YGaCl4 (C2/m) was studied in rVV10, where its lattice parameter along the a axis equals 13.38 Å, its b equals 4.069 Å, its c equals 7.718 Å, its calculated density equals 2.890 g cm⁻³, its mean nearest-neighbour (NN) spacing equals 2.691 Å and its mean Cl–neighbor distance (3 nearest neighbors) equals 2.853 Å.
Within optB88-vdW, a Te-for-P substitution in CuPS (#62) (on 1 of 8 sublattice sites) is found to have an electronic density of states near the Fermi level (within about 0.4 eV) of 0.157 states/eV per atom.
Within DFT (PBEsol), the (001) face of Ti3Ni2Si4 (#12) (film 20.4 angstroms in thickness) is found to have a workfunction of 3.91 eV.
Within DFT (PBEsol), a Hg-for-Zn substitution in MgPd9Zn2 (#123) (on 1 of 8 sublattice sites) is found to have an energy of substitution of 0.72 eV.
The (10-10) surface of Sc3FeIn3Ge2 (P-62m) (18.3 Å film) was studied in DFT-LDA (remark: doubtful: it includes the strain energy of another functional's geometry), where its surface energy γ equals 1.26 J m-2.
Zr6MnIn2 (#189) was studied in HSE06 hybrid DFT, where its electronic density of states near the Fermi level (within about 0.4 eV) equals 0.816 states/eV per atom.
Within optB86b-vdW+U, Ti6C3O2 (C2/m) is found to have an electronic density of states near the Fermi level (within about 0.4 eV) of 0.378 states/eV per atom.
Within r2SCAN meta-GGA, the (10-10) face of CoAl5 (#164) (film 7.3 angstroms in thickness) is found to have an electronic density of states near the Fermi level (within about 0.2 eV) of 0.470 states/eV per atom and a max. atomic spin moment ms of 1.561 μ_B.
Within rMS-RPBEl, a neutral Cu-on-Pd antisite in PdCuAl2 (P4/mmm) (32-atom cell, from the pure elements) (remark: doubtful: it includes the strain energy of another functional's geometry) is found to have a formation energy of 1.54 eV.
Within PET-OMat-S (machine-learned potential), a neutral Mn vacancy defect in ScMnPt2 (#123) (32 atoms per supercell, pure elements as reference) is found to have a formation energy of 0.84 eV.
A neutral Rh-on-Ag antisite in Mg6RhAg2 (P-3m1) (36-atom cell, from the pure elements) was studied in r²SCAN+D3(BJ) (remark: doubtful: it includes the strain energy of another functional's geometry), where its formation energy equals -0.77 eV.
Within DFT-LDA, a (100) film of Mg2ScSn3 (about 9 Å thick ({110} on the underlying tetragonal axes), with Cd for the outermost Mg) (remark: doubtful) is found to have an electronic density of states near the Fermi level (within about 0.2 eV) of 0.610 states/eV per atom.
Within HSE06 hybrid DFT, the (100) surface of Ba6Mg2In (Fmmm) (9.1 Å film) is found to have an electronic density of states near the Fermi level (within about 0.2 eV) of 0.830 states/eV per atom.
Within rev-vdW-DF2, Sc2Hf3Zr3N8 (#69) (remark: doubtful: it includes the strain energy of another functional's geometry) is found to have an enthalpy of mixing ΔH_mix from the Pm-3m end members ScZr3N4 and ScHf3N4 of -1.113 meV atom⁻¹.
Within DFT (PBEsol), a neutral Sb vacancy defect (site 2 of 2) in MnPd12Sb3 (#123) (32-atom supercell) is found to have a mean radial shift ⟨Δr⟩ of the defect's first neighbours (negative if inward) of -0.034 Å and a largest displacement of a host atom of 0.135 Å.
Within PBEsol+DMFT, CaCuCl4 (#140) is found to have a calculated band gap of 0.00 eV.
The (100) face of SrPd2Au4 (#139) (film 10.4 angstroms in thickness) was studied in DFT (PBEsol), where its surface energy γ equals 1.16 J m-2.
Within TASK, Au2Cu (#139) is found to have an electronic density of states near the Fermi level (within about 0.2 eV) of 0.242 states/eV per atom and an average band velocity magnitude at EF of 11.60 10⁵ m/s.
A sheet of Sb6S4Te5 (C2/m) (1 layer) was studied in HSE06+D3, where its electron affinity (EA) equals 4.56 eV.
BaHOBr (#62) was studied in r²SCAN+rVV10, where its E_f equals -2.32 eV/atom.
Within DFT (PBEsol), an As-for-Te substitution in Na3TeH (#221) (on 1 of 8 sublattice sites) is found to have a total spin moment ms of the cell of 1 μ_B and a max. atomic spin moment ms of 0.578 μ_B.
Mg2Cd3SSe4 (#160) was studied in HISS, where its calculated direct gap Eg,dir equals 2.409 eV and its harmonic mean of the directional hole effective masses equals 0.449 m_0.
Within SG4, Y2AuZn5 (#11) is found to have an electronic density of states near the Fermi level (within about 0.4 eV) of 0.534 states/eV per atom.
A P-for-Se substitution (site 4 of 4) in NbMoS2Se2 (#6) (on 1 of 8 sublattice sites) was studied in rev-vdW-DF2, where its electronic density of states near the Fermi level (within about 0.4 eV) equals 0.393 states/eV per atom.
A neutral Ge vacancy defect (site 5 of 6) in SnGe6STe6 (#8) (42 atoms per supercell, pure elements as reference) was studied in r²SCAN+rVV10 (remark: doubtful), where its formation energy equals 0.37 eV.
Within r²SCAN+SOC, the (110) face of Mg3PtAu2 (#123) (film 4.5 angstroms in thickness) (remark: doubtful) is found to have an electronic density of states near the Fermi level (within about 0.2 eV) of 0.483 states/eV per atom.
Within rev-vdW-DF2, the (110) face of VIr2Zn (#123) (film 7.9 angstroms in thickness) (remark: doubtful: it includes the strain energy of another functional's geometry) is found to have a surface energy γ of 2.70 J m-2.
Within HSEsol, RuPdGa2 (P4/mmm) is found to have an electronic density of states near the Fermi level (within about 0.2 eV) of 0.178 states/eV per atom and an average band velocity magnitude at EF of 9.648 10⁵ m/s.
A Hg-for-Au substitution in a sheet of SnAu2F8 (on 1 of 6 sublattice sites) was studied in r2SCAN meta-GGA, where its valence band maximum below the vacuum level equals 8.65 eV.
An O-for-F substitution in LuF3 (#221) (on 1 of 24 sublattice sites) was studied in DFT (PBEsol), where its energy of substitution equals 4.27 eV.
Sc2PAsO8 (#65) was studied in DFT (PBEsol), where its V/N equals 10.1 Å³ per atom.
Within PBEsol+DMFT, Mn7Fe9 (Pm-3m) is found to have a long-time d-shell moment in the paramagnet (maximum over sites) of 1.968 μ_B and a maximum instantaneous local moment of a d shell of 2.685 μ_B.